According to r2SCAN+rVV10, the band of the O-H stretch of hydrogen-bonded OH bonded to two Al (2 modes per cell) at the reacting site before the step O-H* + (O)2HfCl2* → (O)3HfCl* + HCl (earlier: HfCl4 binds at O-H and loses Cl as HCl, then the grafted group loses Cl as HCl to another O-H) on hydroxyl-terminated α-Al2O3(0001) (15.3 μ-OH/nm²) (cell area 1.4 nm²) (remark: such values missed their lab check in r2SCAN+rVV10) has a ν̃_harm of the band's lowest-wavenumber component of 3600 cm-1 and an upper end of the band's harmonic frequency range of 3613 cm-1.